According to HLE16, LiZnP [P6<sub>3</sub>mc, no. 186] has a hole effective mass (harmonic mean over directions) of 0.326 m₀.
According to PET-OMat-S (machine-learned potential), Fe<sub>4</sub>Al<sub>3</sub> [I4/mmm, no. 139] (+3% uniaxial strain along [001]) (remark: without LO-TO splitting) has an ω<sub>max</sub>(Γ) of 353 1/cm.
According to DFT-r2SCAN, Na<sub>2</sub>SrOsO<sub>6</sub> [Fm-3m, no. 225] has a V/N of 15 A^3/atom.
At the MGGAC level, Ag₂PbSiS₂Se₂ [C2] shows an electron effective mass m* of 0.62 m₀.
According to DFT-r2SCAN, Zn<sub>4</sub>AsPN<sub>6</sub> [Cm, no. 8] (+2% biaxial strain in the (010) plane, other dimensions held) has an E(ε) − E(0) of 11.37 meV per atom and an average in-plane stress (tensile positive) of 7.960 GPa.
According to DFT-PBEsol, Sc7GaN8 [P4/mmm] has a V/N of 11 A^3/atom.
At the DFT-r2SCAN level, Ca<sub>2</sub>Co<sub>3</sub>Au [R-3m, no. 166] shows an electronic DOS in a window of about ±0.2 eV centered on the Fermi energy of 0.600 states/eV per atom, a spin polarization ratio near the Fermi energy of -59.40 % and a maximum local spin moment of 1.680 μ_B.
At the DFT-PBEsol level, ZrCu2Ga [Fm-3m] (-0.75% uniaxial strain along [111]) (remark: without LO-TO splitting) shows an ω<sub>max</sub>(Γ) of 216 1/cm.
At the DFT-r2SCAN level, ScAgW<sub>2</sub>O<sub>8</sub> [I-4m2, no. 119] (at 7.5 GPa) shows a total (electronic + ionic) dielectric constant of 12.
According to AM05, NbPtCu4 [F-43m] has a V/N of 13 A^3/atom.
At the DFT (LDA) level, KInC<sub>2</sub>O<sub>6</sub> [R-3, no. 148] (remark: doubtful) shows an electron effective mass m* of 0.96 m₀.
According to PET-OMat-S (machine-learned potential), CuSn [P21/m] (remark: without LO-TO splitting) has an ω<sub>max</sub>(Γ) of 179 1/cm.
At the DFT-PBEsol level, LiCu<sub>3</sub>TiS<sub>4</sub> [P-43m, no. 215] shows a total (electronic + ionic) dielectric constant of 9.
According to DFT-r2SCAN, SnSi<sub>4</sub>C [Cm, no. 8] has a V/N of 19 A^3/atom.
At the SCAN level, Sc<sub>3</sub>C<sub>2</sub> [R-3m, no. 166] (on the lattice of Sc3N2) shows an electronic DOS in a window of about ±0.2 eV centered on the Fermi energy of 0.429 states/eV per atom.
At the DFT-r2SCAN level, SrAgPd<sub>2</sub>Ga [I-4m2, no. 119] shows a V/N of 21 A^3/atom.